## La2Ir4InGa3 [P-4m2, no. 115], substitutional Tl impurity at the In site, 1 of 4 replaced
DFT-HSE06 results
substitutional energy: 0.98 eV